First-principles data

Within SOGGA11, the neutral H interstitial (H$_{i}$) in CdKSbCl$_{6}$ (space group P312, #149) (relative to the pure elements, supercell of 27 atoms) (remark: doubtful: it includes the strain energy of another functional's geometry) is found to have a formation enthalpy of 2.45 eV. Within DFT (r2SCAN), a neutral N vacancy (VN) in inverse perovskite InLa$_{3}$N (relative to the pure elements, supercell of 40 atoms) (remark: doubtful) is found to have a formation enthalpy of 4.24 eV. Within PET-OMAD-S (machine-learned potential), a neutral Sr self-interstitial (Sr$_{i}$) in Al$_{7}$AuSr$_{2}$ (space group P4mm, #99) (relative to the pure elements, supercell of 40 atoms) is found to have a formation enthalpy of 3.18 eV. A neutral Y-on-Ca antisite defect (YCa) in Au$_{3}$YCa$_{2}$ (space group Cmmm, #65) (relative to the pure elements, supercell of 24 atoms) was studied in DFT-PBEsol, where its formation enthalpy equals -0.29 eV. A neutral Ag vacancy (VAg) in AgCsSiAs$_{2}$ (space group C2/m, #12) (relative to the pure elements, supercell of 30 atoms) was studied in PET-OMat-S+D3(BJ) (machine-learned potential), where its formation enthalpy equals 0.57 eV. Within DFT (LDA), a neutral Ba vacancy (VBa) (next to 4 Ga and 8 Pt) in GaPt$_{3}$Ba$_{2}$ (space group Pmm2, #25) (relative to the pure elements, supercell of 24 atoms) (remark: doubtful: it includes the strain energy of another functional's geometry) is found to have a formation enthalpy of 4.59 eV. A neutral Sc vacancy (VSc) in In$_{2}$Sc$_{6}$N (space group Fm$\bar{3}$m, #225) (relative to the pure elements, supercell of 36 atoms) was studied in PET-OMAD-S (machine-learned potential), where its formation enthalpy equals 1.82 eV. A neutral Zn-on-Zr antisite defect (ZnZr) in Zn$_{2}$Rh$_{3}$Zr (space group P$\bar{3}$m1, #164) (relative to the pure elements, supercell of 36 atoms) was studied in vdW-DF3-opt1 (remark: doubtful: it includes the strain energy of another functional's geometry), where its formation enthalpy equals 1.51 eV. Within DFT (r2SCAN), a neutral Te vacancy (VTe) (site 3 of 4) in ordered Hf$_{0.6}$Zr$_{0.4}$S$_{1.2}$Te$_{0.8}$ (space group P1, #1) (relative to the pure elements, supercell of 30 atoms) (remark: doubtful: it includes the strain energy of another functional's geometry) is found to have a formation enthalpy of 2.77 eV. A neutral Si vacancy (site 2 of 2) in keatite (SiO2) (space group P43212) (36-atom cell, Si-rich) was studied in DFT (r2SCAN), where its formation enthalpy equals 16.57 eV. A neutral Zr vacancy in K2ZrTaO6 (space group Fm-3m) (40-atom cell, from the pure elements) was studied in SevenNet-l3i5 (machine-learned potential), where its formation enthalpy equals 16.14 eV. Within r2SCAN+D3(BJ), a neutral Si-on-Ge antisite in Zn2GeSiN4 (space group Pm) (32-atom cell, from the pure elements) is found to have a formation enthalpy of -2.34 eV. A neutral Al vacancy (VAl) (next to 12 Al, 1 Ru and 1 Y) in Al$_{11}$RuY (space group P$\bar{1}$, #2) (relative to the pure elements, supercell of 26 atoms) was studied in DFT-PBEsol, where its formation enthalpy equals 0.90 eV. Within rVV10, a neutral Ge vacancy (4-fold site) in GeS (space group Amm2) (24-atom cell, Ge-rich) is found to have a formation enthalpy of 1.52 eV. The neutral H interstitial (H$_{i}$) in cristobalite-type germanium dioxide (space group P4$_{1}$2$_{1}$2, #92) (24-site supercell, μ_O at the O-rich limit) was studied in DFT (LDA) (remark: doubtful: it includes the strain energy of another functional's geometry), where its formation enthalpy equals 1.08 eV. A neutral Co vacancy (14-fold site) in Ti2Co4Al3 (space group P-3m1) (36-atom cell, from the pure elements) was studied in SevenNet-0 (machine-learned potential), where its formation enthalpy equals 1.11 eV. A neutral Co vacancy (11-fold site) in Co2PtCu4Al3 (space group P3m1) (30-atom cell, from the pure elements) was studied in r2SCAN+rVV10, where its formation enthalpy equals -0.16 eV. Within DFT-PBEsol, a neutral Ni vacancy (Vac$_{Ni}$) (12-fold site) in InNi$_{5}$V (space group P4/mmm, #123) (relative to the pure elements, supercell of 28 atoms) is found to have a formation enthalpy of 2.04 eV. A neutral S vacancy (VS) (next to 1 Sb) in HSbS$_{2}$ (space group P$\bar{1}$, #2) (relative to the pure elements, supercell of 32 atoms) was studied in HSE06+D3(BJ) (remark: doubtful: it includes the strain energy of another functional's geometry), where its formation enthalpy equals 1.51 eV. Within DFT (LDA), a neutral Au vacancy (VAu) in Cu$_{3}$Au (space group P6$_{3}$/mmc, #194) (24-site supercell, μ_Au at the Au-rich limit) (remark: doubtful: it includes the strain energy of another functional's geometry) is found to have a formation enthalpy of 2.56 eV. Within AM05, a neutral Al-on-Zr antisite in Zr2NiAl8 (space group P4/mmm) (33-atom cell, from the pure elements) (remark: doubtful: it includes the strain energy of another functional's geometry) is found to have a formation enthalpy of 2.21 eV. Within hybrid DFT (HSE06), a neutral N-on-C antisite defect (NC) in CrTi$_{3}$CN$_{3}$ (space group R3m, #160) (relative to the pure elements, supercell of 32 atoms) (remark: doubtful: it includes the strain energy of another functional's geometry) is found to have a formation enthalpy of -1.61 eV. Within DFT-PBEsol, a neutral Zn-on-Ti antisite (next to 4 Ti and 12 Zn) in HfTi3Zn8 (space group P3m1) (36-atom cell, from the pure elements) is found to have a formation enthalpy of 0.81 eV. A neutral vanadium vacancy (Vac$_{V}$) (site 1 of 2) in V$_{2}$Ta$_{4}$C$_{3}$ (space group P3m1, #156) (relative to the pure elements, supercell of 36 atoms) was studied in SevenNet-0 (machine-learned potential), where its formation enthalpy equals 3.36 eV. A neutral Mg vacancy (VMg) (site 3 of 3) in Mg$_{7}$Sb (space group P$\bar{6}$m2, #187) (48-site supercell, μ_Mg at the Mg-rich limit) was studied in hybrid DFT (HSE06) (remark: doubtful: it includes the strain energy of another functional's geometry), where its formation enthalpy equals 0.58 eV. Within hybrid DFT (HSE06), a neutral Pd vacancy (site 2 of 4) in Mg2TaPd9 (space group P4/mmm) (24-atom cell, from the pure elements) (remark: doubtful: it includes the strain energy of another functional's geometry) is found to have a formation enthalpy of 1.34 eV. Within SevenNet-l3i5 (machine-learned potential), a neutral O vacancy (VO) (2-fold site) in strontium pyroniobate (space group C2/m, #12) (relative to the pure elements, supercell of 33 atoms) is found to have a formation enthalpy of 5.88 eV. A neutral Zr vacancy (VZr) (site 2 of 2) in ordered Hf$_{0.6}$Zr$_{0.4}$Se$_{1.2}$Te$_{0.8}$ (space group P3m1, #156) (relative to the pure elements, supercell of 45 atoms) was studied in r2SCAN+D3(BJ) (remark: doubtful), where its formation enthalpy equals 5.17 eV. A neutral Cu-on-Lu antisite defect (CuLu) in CuLuO$_{2}$ (space group P6$_{3}$/mmc, #194) (relative to the pure elements, supercell of 32 atoms) was studied in r2SCAN+D3(BJ)-ATM, where its formation enthalpy equals 8.80 eV. Within DFT (r2SCAN), a neutral Al vacancy in TiMn2Al (space group P4/mmm) (32-atom cell, from the pure elements) (remark: doubtful) is found to have a formation enthalpy of 3.39 eV. Within DFT-PBEsol, a neutral F vacancy in RbFeGaF6 (space group P312) (27-atom cell, from the pure elements) is found to have a formation enthalpy of 4.45 eV. Within DFT (r2SCAN), a neutral Rh vacancy in Fe4Rh4Ni5 (space group P-1) (26-atom cell, from the pure elements) is found to have a formation enthalpy of 1.93 eV.